Calculated properties

compound & symmetry & system & functional & remark & result \\
\hline
Zr2WTiTe8 & C2/m & - & DFT (LDA) & doubtful: it includes the strain energy of another functional's geometry & formation energy -0.5 eV per atom \\
PdNi4 & C2/m, monoclinic & (100) face, 7.2 Å thick layer & MEAM (force field) & - & surface energy 1.8 J/m² \\
Y2Ta2C3 & P-1 & neutral Y-on-Ta antisite, 35-atom cell & DFT-HSE06 & - & density of states within about 0.4 eV of the Fermi level 0.299 states/eV per atom \\
Ta14AuS2 & R-3, rhombohedral & N atom occupying a S lattice site (N_S), 1/4 substitution & DFT-r2SCAN & - & lattice constant a 7.430 Å; lattice constant c 18.19 Å; mean distance from the doped site to its 6 nearest neighbours 2.298 Å; change in volume per atom -1.263 % \\
silver thioarsenate & Pmn2_1, orthorhombic & (100) face, 11.6 Å thick layer & DFT-r2SCAN & - & ionization energy 5.9 eV \\
Sc2InAlN4 & P4/mmm, tetragonal & (110) face, 6.7 Å thick layer & DFT-HSE06 & - & calculated smallest direct gap 1.379 eV \\
Ta2MoSi2 & P4/mbm & Ge substituting for Si, 1 in 12 & DFT-r2SCAN & - & substitution energy 0.8 eV \\
Y4SbP2Bi & P4/mmm, tetragonal & - & PET-OMat-S (machine-learned potential) & - & formation energy -1.2 eV per atom \\